Relaxed structures from a DFT study of SiH3SiHSiH3 adsorbed on Si-terminated tetragonal WSi2(112) precovered with 9.6 Si per nm²

They can include metastable forms and reference structures, such as a clean host or a free molecule. Learned potentials proposed many of the starting structures, and made any amorphous part.

A slab (H7Si75W24), relaxed in rev-vdW-DF2 with the first 48 atoms held:
106
Lattice="12.8777 0 0 -3.2607 9.6582 0 0 0 27.5" pbc="T T F"
Si 3.079 3.092 6
Si 9.518 3.092 6
Si -0.154 6.311 6
Si 6.285 6.311 6
Si 3.051 9.531 6
Si 9.49 9.531 6
Si 5.51 2.3 6.67
Si 11.949 2.3 6.67
Si 2.276 5.519 6.67
Si 8.715 5.519 6.67
Si -0.957 8.739 6.67
Si 5.482 8.739 6.67
W 1.479 1.485 7.322
W 7.918 1.485 7.322
W 4.685 4.705 7.322
W 11.124 4.705 7.322
W 1.451 7.924 7.322
W 7.89 7.924 7.322
Si 3.887 0.671 7.973
Si 10.326 0.671 7.973
Si 0.654 3.89 7.973
Si 7.093 3.89 7.973
Si 3.86 7.109 7.973
Si 10.299 7.109 7.973
Si 3.085 3.098 8.643
Si 9.524 3.098 8.643
Si -0.148 6.317 8.643
Si 6.29 6.317 8.643
Si 3.057 9.537 8.643
Si 9.496 9.537 8.643
W 5.493 2.283 9.294
W 11.932 2.283 9.294
W 2.26 5.503 9.294
W 8.699 5.503 9.294
W -0.973 8.722 9.294
W 5.465 8.722 9.294
Si 1.462 1.468 9.946
Si 7.901 1.468 9.946
Si 4.668 4.688 9.946
Si 11.107 4.688 9.946
Si 1.435 7.907 9.946
Si 7.874 7.907 9.946
Si 3.893 0.676 10.616
Si 10.332 0.676 10.616
Si 0.66 3.896 10.616
Si 7.099 3.896 10.616
Si 3.866 7.115 10.616
Si 10.304 7.115 10.616
W 3.093 3.093 11.316
W 9.513 3.083 11.322
W -0.165 6.313 11.302
W 6.285 6.31 11.291
W 3.051 9.533 11.309
W 9.483 9.535 11.295
Si 5.481 2.3 11.91
Si 11.947 2.269 11.931
Si 2.268 5.499 11.893
Si 8.693 5.521 11.908
Si -0.989 8.732 11.912
Si 5.48 8.719 11.92
Si 1.466 1.472 12.633
Si 7.901 1.474 12.641
Si 4.671 4.713 12.638
Si 11.106 4.689 12.684
Si 1.43 7.91 12.653
Si 7.893 7.919 12.651
W 3.893 0.664 13.226
W 0.7 3.912 13.184
W 3.852 7.126 13.211
W 10.319 7.116 13.23
W 10.323 0.684 13.281
W 7.106 3.936 13.252
Si 9.405 3.033 13.936
Si 3.03 3.059 13.932
Si -0.189 6.249 13.905
Si 6.296 6.345 13.87
Si 2.965 9.468 13.934
Si 9.511 9.5 13.899
Si 5.707 2.176 14.444
Si 11.699 2.736 14.51
Si 2.142 5.774 14.518
Si 5.284 8.933 14.495
Si 8.909 5.428 14.588
Si -0.696 8.55 14.561
Si 0.986 3.026 15.615
Si 3.141 1.203 15.657
Si 6.33 4.635 15.688
Si 4.632 6.698 15.715
Si 9.711 7.616 15.713
Si 7.827 9.624 15.726
Si 4.222 3.401 16.108
Si 7.029 7.407 16.114
Si 0.449 0.754 16.15
Si 2.373 4.791 16.676
H -1.09 5.685 16.67
H 2.214 8.598 16.668
Si 8.343 5.606 16.944
Si -1.129 8.944 16.919
Si -0.787 5.536 18.134
Si 2.299 8.232 18.124
Si 1.49 6.044 18.441
H -0.95 4.088 18.486
H 3.738 8.261 18.538
H -1.739 6.353 18.941
H 1.551 9.251 18.921
H 1.956 5.523 19.769

A slab (H7Si75W24), relaxed in rev-vdW-DF2 with the first 48 atoms held:
106
Lattice="12.8777 0 0 -3.2607 9.6582 0 0 0 27.5" pbc="T T F"
Si 3.079 3.092 6
Si 9.518 3.092 6
Si -0.154 6.311 6
Si 6.285 6.311 6
Si 3.051 9.531 6
Si 9.49 9.531 6
Si 5.51 2.3 6.67
Si 11.949 2.3 6.67
Si 2.276 5.519 6.67
Si 8.715 5.519 6.67
Si -0.957 8.739 6.67
Si 5.482 8.739 6.67
W 1.479 1.485 7.322
W 7.918 1.485 7.322
W 4.685 4.705 7.322
W 11.124 4.705 7.322
W 1.451 7.924 7.322
W 7.89 7.924 7.322
Si 3.887 0.671 7.973
Si 10.326 0.671 7.973
Si 0.654 3.89 7.973
Si 7.093 3.89 7.973
Si 3.86 7.109 7.973
Si 10.299 7.109 7.973
Si 3.085 3.098 8.643
Si 9.524 3.098 8.643
Si -0.148 6.317 8.643
Si 6.29 6.317 8.643
Si 3.057 9.537 8.643
Si 9.496 9.537 8.643
W 5.493 2.283 9.294
W 11.932 2.283 9.294
W 2.26 5.503 9.294
W 8.699 5.503 9.294
W -0.973 8.722 9.294
W 5.465 8.722 9.294
Si 1.462 1.468 9.946
Si 7.901 1.468 9.946
Si 4.668 4.688 9.946
Si 11.107 4.688 9.946
Si 1.435 7.907 9.946
Si 7.874 7.907 9.946
Si 3.893 0.676 10.616
Si 10.332 0.676 10.616
Si 0.66 3.896 10.616
Si 7.099 3.896 10.616
Si 3.866 7.115 10.616
Si 10.304 7.115 10.616
W 3.093 3.093 11.316
W 9.513 3.083 11.322
W -0.165 6.313 11.302
W 6.285 6.31 11.291
W 3.051 9.533 11.308
W 9.483 9.536 11.295
Si 5.481 2.3 11.91
Si 11.947 2.269 11.931
Si 2.268 5.5 11.893
Si 8.693 5.52 11.907
Si -0.989 8.732 11.912
Si 5.481 8.719 11.92
Si 1.466 1.472 12.633
Si 7.901 1.474 12.641
Si 4.671 4.714 12.639
Si 11.106 4.689 12.684
Si 1.43 7.909 12.652
Si 7.893 7.919 12.652
W 3.893 0.664 13.225
W 0.7 3.912 13.184
W 3.852 7.126 13.211
W 10.319 7.116 13.23
W 10.323 0.684 13.282
W 7.106 3.936 13.253
Si 9.404 3.035 13.936
Si 3.03 3.06 13.931
Si -0.188 6.248 13.906
Si 6.298 6.344 13.871
Si 2.965 9.469 13.932
Si 9.513 9.499 13.9
Si 5.705 2.177 14.446
Si 11.697 2.739 14.511
Si 2.146 5.772 14.519
Si 5.28 8.938 14.493
Si 8.905 5.433 14.589
Si -0.693 8.549 14.56
Si 0.98 3.022 15.615
Si 3.139 1.205 15.655
Si 6.328 4.632 15.689
Si 4.643 6.713 15.716
Si 9.718 7.617 15.714
Si 7.828 9.623 15.726
Si 4.218 3.403 16.108
Si 7.041 7.403 16.115
Si 0.451 0.75 16.153
Si 2.364 4.785 16.675
H -1.076 5.694 16.659
H 2.229 8.598 16.674
Si 8.344 5.596 16.945
Si -1.123 8.943 16.919
Si -0.782 5.537 18.125
Si 2.312 8.23 18.129
Si 1.495 6.044 18.443
H -0.94 4.086 18.465
H 3.75 8.253 18.545
H -1.74 6.348 18.93
H 1.564 9.248 18.927
H 1.955 5.521 19.772

A slab (H7Si75W24), relaxed in rev-vdW-DF2 with the first 48 atoms held:
106
Lattice="12.8777 0 0 -3.2607 9.6582 0 0 0 27.5" pbc="T T F"
Si 3.079 3.092 6
Si 9.518 3.092 6
Si -0.154 6.311 6
Si 6.285 6.311 6
Si 3.051 9.531 6
Si 9.49 9.531 6
Si 5.51 2.3 6.67
Si 11.949 2.3 6.67
Si 2.276 5.519 6.67
Si 8.715 5.519 6.67
Si -0.957 8.739 6.67
Si 5.482 8.739 6.67
W 1.479 1.485 7.322
W 7.918 1.485 7.322
W 4.685 4.705 7.322
W 11.124 4.705 7.322
W 1.451 7.924 7.322
W 7.89 7.924 7.322
Si 3.887 0.671 7.973
Si 10.326 0.671 7.973
Si 0.654 3.89 7.973
Si 7.093 3.89 7.973
Si 3.86 7.109 7.973
Si 10.299 7.109 7.973
Si 3.085 3.098 8.643
Si 9.524 3.098 8.643
Si -0.148 6.317 8.643
Si 6.29 6.317 8.643
Si 3.057 9.537 8.643
Si 9.496 9.537 8.643
W 5.493 2.283 9.294
W 11.932 2.283 9.294
W 2.26 5.503 9.294
W 8.699 5.503 9.294
W -0.973 8.722 9.294
W 5.465 8.722 9.294
Si 1.462 1.468 9.946
Si 7.901 1.468 9.946
Si 4.668 4.688 9.946
Si 11.107 4.688 9.946
Si 1.435 7.907 9.946
Si 7.874 7.907 9.946
Si 3.893 0.676 10.616
Si 10.332 0.676 10.616
Si 0.66 3.896 10.616
Si 7.099 3.896 10.616
Si 3.866 7.115 10.616
Si 10.304 7.115 10.616
W 3.084 3.094 11.298
W 9.518 3.09 11.32
W -0.163 6.311 11.311
W 6.285 6.309 11.289
W 3.049 9.528 11.322
W 9.487 9.534 11.296
Si 5.492 2.296 11.909
Si 11.948 2.277 11.911
Si 2.274 5.497 11.912
Si 8.687 5.524 11.91
Si -0.985 8.732 11.916
Si 5.478 8.714 11.915
Si 1.475 1.477 12.627
Si 4.687 4.714 12.631
Si 7.907 1.476 12.675
Si 11.114 4.688 12.67
Si 1.435 7.907 12.678
Si 7.882 7.909 12.659
W 3.891 0.665 13.227
W 10.339 0.682 13.243
W 0.692 3.924 13.214
W 7.114 3.918 13.227
W 3.861 7.112 13.23
W 10.309 7.137 13.245
Si 3.082 3.053 13.87
Si -0.213 6.26 13.921
Si 6.281 6.382 13.905
Si 9.481 9.534 13.886
Si 9.464 3.012 13.954
Si 2.992 9.471 13.958
Si 5.67 2.204 14.464
Si 11.877 2.511 14.477
Si 9.032 5.331 14.521
Si 5.357 8.902 14.494
Si 2.089 5.793 14.566
Si -0.705 8.568 14.581
Si 1.321 3.215 15.641
Si 6.332 4.604 15.614
Si 3.108 1.219 15.661
Si 4.401 6.306 15.657
Si 9.651 7.721 15.705
Si 7.79 9.54 15.703
Si 0.323 0.966 16.131
Si 4.143 3.543 16.103
Si 6.522 7.593 16.331
H 8.757 2.051 16.407
H -1.126 4.935 16.44
Si 8.192 5.864 16.698
Si 2.505 5.181 16.902
Si -1.264 9.031 16.915
Si 8.51 2.341 17.863
Si -1.329 4.792 17.925
H 7.041 2.214 18.118
Si 9.24 4.532 18.315
H -0.572 3.588 18.392
H -0.804 6.018 18.595
H 9.243 1.32 18.672
H 8.884 4.918 19.719

A slab (H7Si75W24), relaxed in rev-vdW-DF2 with the first 48 atoms held:
106
Lattice="12.8777 0 0 -3.2607 9.6582 0 0 0 27.5" pbc="T T F"
Si 3.079 3.092 6
Si 9.518 3.092 6
Si -0.154 6.311 6
Si 6.285 6.311 6
Si 3.051 9.531 6
Si 9.49 9.531 6
Si 5.51 2.3 6.67
Si 11.949 2.3 6.67
Si 2.276 5.519 6.67
Si 8.715 5.519 6.67
Si -0.957 8.739 6.67
Si 5.482 8.739 6.67
W 1.479 1.485 7.322
W 7.918 1.485 7.322
W 4.685 4.705 7.322
W 11.124 4.705 7.322
W 1.451 7.924 7.322
W 7.89 7.924 7.322
Si 3.887 0.671 7.973
Si 10.326 0.671 7.973
Si 0.654 3.89 7.973
Si 7.093 3.89 7.973
Si 3.86 7.109 7.973
Si 10.299 7.109 7.973
Si 3.085 3.098 8.643
Si 9.524 3.098 8.643
Si -0.148 6.317 8.643
Si 6.29 6.317 8.643
Si 3.057 9.537 8.643
Si 9.496 9.537 8.643
W 5.493 2.283 9.294
W 11.932 2.283 9.294
W 2.26 5.503 9.294
W 8.699 5.503 9.294
W -0.973 8.722 9.294
W 5.465 8.722 9.294
Si 1.462 1.468 9.946
Si 7.901 1.468 9.946
Si 4.668 4.688 9.946
Si 11.107 4.688 9.946
Si 1.435 7.907 9.946
Si 7.874 7.907 9.946
Si 3.893 0.676 10.616
Si 10.332 0.676 10.616
Si 0.66 3.896 10.616
Si 7.099 3.896 10.616
Si 3.866 7.115 10.616
Si 10.304 7.115 10.616
W 3.093 3.093 11.324
W 9.508 3.083 11.322
W -0.164 6.311 11.302
W 6.286 6.31 11.296
W 3.052 9.535 11.3
W 9.484 9.538 11.3
Si 5.48 2.304 11.916
Si 11.947 2.272 11.936
Si 2.268 5.5 11.895
Si 8.692 5.519 11.905
Si -0.985 8.733 11.907
Si 5.481 8.722 11.919
Si 1.464 1.476 12.64
Si 7.897 1.471 12.627
Si 4.66 4.713 12.65
Si 1.434 7.91 12.649
Si 11.101 4.69 12.682
Si 7.892 7.922 12.651
W 3.906 0.659 13.214
W 0.697 3.916 13.185
W 3.855 7.133 13.203
W 10.322 7.113 13.226
W 10.322 0.689 13.291
W 7.094 3.939 13.264
Si 2.975 3.04 13.948
Si 9.362 3.03 13.926
Si -0.188 6.257 13.896
Si 6.301 6.348 13.876
Si 2.97 9.47 13.918
Si 9.523 9.486 13.892
Si 5.684 2.167 14.459
Si 11.613 2.83 14.517
Si 2.14 5.798 14.515
Si 5.28 8.957 14.492
Si 8.865 5.469 14.594
Si -0.698 8.566 14.552
Si 3.29 1.202 15.665
Si 0.734 3.138 15.693
Si 6.288 4.632 15.707
Si 4.677 6.789 15.723
Si 9.766 7.596 15.73
Si 7.891 9.643 15.735
Si 0.538 0.775 16.08
Si 4.114 3.481 16.068
Si 7.098 7.413 16.125
H 2.316 8.659 16.504
Si 2.23 4.838 16.672
Si -1.076 8.955 16.915
Si 8.34 5.57 16.961
Si 2.654 8.437 17.954
H 4.087 8.811 18.171
Si 2.323 6.187 18.591
H 5.395 5.537 18.788
H 1.803 9.358 18.771
H 1.091 6.029 19.432
Si 4.231 5.415 19.721
H 4.061 3.976 20.086
H 4.521 6.202 20.957

A slab (H7Si75W24), relaxed in rev-vdW-DF2 with the first 48 atoms held:
106
Lattice="12.8777 0 0 -3.2607 9.6582 0 0 0 27.5" pbc="T T F"
Si 3.079 3.092 6
Si 9.518 3.092 6
Si -0.154 6.311 6
Si 6.285 6.311 6
Si 3.051 9.531 6
Si 9.49 9.531 6
Si 5.51 2.3 6.67
Si 11.949 2.3 6.67
Si 2.276 5.519 6.67
Si 8.715 5.519 6.67
Si -0.957 8.739 6.67
Si 5.482 8.739 6.67
W 1.479 1.485 7.322
W 7.918 1.485 7.322
W 4.685 4.705 7.322
W 11.124 4.705 7.322
W 1.451 7.924 7.322
W 7.89 7.924 7.322
Si 3.887 0.671 7.973
Si 10.326 0.671 7.973
Si 0.654 3.89 7.973
Si 7.093 3.89 7.973
Si 3.86 7.109 7.973
Si 10.299 7.109 7.973
Si 3.085 3.098 8.643
Si 9.524 3.098 8.643
Si -0.148 6.317 8.643
Si 6.29 6.317 8.643
Si 3.057 9.537 8.643
Si 9.496 9.537 8.643
W 5.493 2.283 9.294
W 11.932 2.283 9.294
W 2.26 5.503 9.294
W 8.699 5.503 9.294
W -0.973 8.722 9.294
W 5.465 8.722 9.294
Si 1.462 1.468 9.946
Si 7.901 1.468 9.946
Si 4.668 4.688 9.946
Si 11.107 4.688 9.946
Si 1.435 7.907 9.946
Si 7.874 7.907 9.946
Si 3.893 0.676 10.616
Si 10.332 0.676 10.616
Si 0.66 3.896 10.616
Si 7.099 3.896 10.616
Si 3.866 7.115 10.616
Si 10.304 7.115 10.616
W 3.082 3.093 11.293
W 9.52 3.088 11.319
W -0.163 6.309 11.313
W 6.287 6.311 11.289
W 3.048 9.533 11.317
W 9.484 9.535 11.297
Si 5.495 2.298 11.905
Si 11.948 2.273 11.913
Si 2.269 5.494 11.908
Si 8.694 5.521 11.921
Si -0.994 8.736 11.911
Si 5.478 8.719 11.914
Si 4.683 4.709 12.624
Si 7.896 7.92 12.645
Si 1.462 1.475 12.651
Si 7.909 1.475 12.678
Si 11.11 4.688 12.682
Si 1.436 7.913 12.668
W 3.888 0.676 13.23
W 10.333 0.678 13.249
W 0.696 3.918 13.231
W 7.126 3.923 13.222
W 3.851 7.115 13.211
W 10.306 7.128 13.242
Si 9.478 3.027 13.946
Si 3.094 3.08 13.861
Si -0.218 6.241 13.928
Si 6.261 6.338 13.865
Si 9.499 9.538 13.947
Si 2.989 9.48 13.955
Si 5.681 2.219 14.456
Si 11.869 2.508 14.483
Si -0.653 8.54 14.522
Si 5.342 8.865 14.485
Si 8.988 5.351 14.588
Si 2.117 5.783 14.565
Si 6.423 4.609 15.632
Si 4.447 6.379 15.649
Si 3.123 1.318 15.66
Si 1.343 3.195 15.668
Si 9.527 7.633 15.697
Si 7.747 9.535 15.692
Si 4.207 3.532 16.1
Si 6.761 7.408 16.167
Si 0.114 1.121 16.322
H 2.335 8.53 16.465
Si -1.423 9.111 16.696
Si 2.588 5.166 16.882
H -0.711 5.354 16.856
Si 8.32 5.694 16.929
Si 2.044 8.775 17.921
H 5.401 0.595 18.155
Si -0.707 5.808 18.289
Si -0.158 8.094 18.393
H 3.082 8.087 18.745
H 10.779 5.669 18.817
H 0.207 4.937 19.086
H -0.552 8.626 19.741
